First-principles data

compound & symmetry & system & functional & remark & result \\
\hline
Zn2Sn2BiAsSb2 & P1 & +2.4% uniaxial strain along [001] & SevenNet-l3i5 (machine-learned potential) & - & volume 32 Å3/atom \\
Zr$_{2}$HgAl & Cmmm, #65 & - & DFT (r2SCAN) & - & volume 20 Å3/atom \\
PbGeSeO6 & P312 & +1.5% uniaxial strain along [0001] & N12 & - & strain energy 0.893 meV atom⁻¹; stress along the uniaxial loading direction (positive for tension) 1.932 GPa \\
Nb$_{2}$Ti$_{3}$Mo$_{4}$ & P-3m1, #164 & - & hybrid DFT (HSE06) & - & volume 16 Å3/atom \\
TaZnAl$_{2}$ & P4/mmm, #123 & - & SevenNet-l3i5 (machine-learned potential) & - & volume 16 Å3/atom \\
VMoSe$_{3}$Te & Cm, #8 & - & PBEsol+DMFT & - & maximum long-time d-shell magnetic moment in the paramagnetic phase 0.237 μB; largest instantaneous d-shell magnetic moment 1.827 μB; quasiparticle mass enhancement 1.185 \\
La$_{2}$YCu$_{3}$O$_{6}$ & C2/m, #12 & (001) in-plane biaxial strain of -1.5% & DFT-LDA & doubtful & hole effective mass m$_{h}$* harmonically averaged over directions 1.728 m0 \\
YSi$_{2}$ & P6/mmm, #191 & - & BLYP & - & enthalpy of formation -0.3 eV atom⁻¹ \\
SrLa2Te2F4 & I4/mmm & +2% uniaxial strain along [001], other dimensions held & HSE12s & - & calculated E$_{gap}$ 1.4 eV \\
LaRh$_{2}$P & Cmmm, #65 & - & DFT (r2SCAN) & - & volume 18 Å3/atom \\
BaCu$_{3}$O$_{4}$ & Cmmm, #65 & - & PBEsol+DMFT & - & maximum long-time d-shell magnetic moment in the paramagnetic phase 0.462 μB; largest instantaneous d-shell magnetic moment 0.910 μB; quasiparticle mass enhancement 3.167 \\
MgSn$_{2}$Cl$_{6}$ & C2/m, #12 & - & hybrid DFT (HSE06) & - & calculated E$_{gap}$ 3.8 eV \\